| Compound | Symmetry | Functional | Formation energy [eV/atom] | measured |
|---|---|---|---|---|
| PtSeS | P3m1 | DFT-r2SCAN | -0.44 | - |
| Li3Ca2MgAs3 | R3m | r2SCAN+rVV10 | -1.11 | - |
| Li3Pt3BeB | No. 174 | DFT-r2SCAN | -0.61 | - |
| SrVSbO6 | No. 149 | DFT-r2SCAN | -2.37 | - |
| CsRbAu | No. 62 | DFT-r2SCAN | -0.20 | - |
| DyRh2Bi | No. 225 | DFT-r2SCAN | -0.57 | - |
| bismuth arsenate | No. 63 | vdW-DF-cx | -1.38 | BiAsO4 (phase not stated): formation enthalpy = -795.21 kJ/mol (298.15 K) |
| lithium scandium tetrafluoride | No. 13 | DFT-r2SCAN | -3.88 | - |
| CaMg2Pt2 | No. 139 | DFT-r2SCAN | -0.84 | - |
| KCu3Se2 | No. 12 | r2SCAN+rVV10 | -0.48 | - |
| KCdAs3O6 | No. 143 | DFT-r2SCAN | -1.35 | - |
| La3GaN | No. 63 | DFT-r2SCAN | -0.90 | - |
| BaTlP | No. 194 | r2SCAN+rVV10 | -0.67 | - |
| K2Zn2AlAs3 | No. 186 | DFT-r2SCAN | -0.62 | - |
| TiPd3Zn2H | No. 123 | DFT-r2SCAN | -0.53 | - |
| LiLaI2 | No. 156 | r2SCAN+rVV10 | -1.22 | - |
| Na3GaP2 | No. 72 | DFT-r2SCAN | -0.54 | - |
| Na5Ba2O | No. 164 | r2SCAN+rVV10 | -0.64 | - |
| BiOBrCl2 | No. 12 | r2SCAN+rVV10 | -0.91 | - |
| CaSn2F6 | No. 42 | r2SCAN+rVV10 | -3.02 | - |
| Cs5SiP3 | Pnma | r2SCAN+rVV10 | -0.58 | - |
| Rh2AlSi | No. 225 | DFT-PBE | -0.79 | - |
| Nb3Re3Si2P | No. 189 | DFT-PBE | -0.50 | - |
| RbCd6 | No. 162 | r2SCAN+rVV10 | -0.03 | - |
| CaPd3Si2 | No. 191 | DFT-PBEsol | -0.80 | - |
| Ti4Mo2HgIn | Pmmm | DFT-r2SCAN | -0.01 | - |
| HfRhSi | Pnma | DFT-PBEsol | -1.12 | - |
| NaAu3S2 | No. 66 | r2SCAN+rVV10 | -0.34 | - |
| Ca2Pt3Ge | No. 166 | DFT-r2SCAN | -1.01 | - |
| Hf2TcPd | Fm-3m | DFT-PBEsol | -0.59 | - |
| α-silver aluminate | - | DFT-HSE06 | -2.03 | - |
| Ba3Au | R-3m | DFT-r2SCAN | -0.39 | - |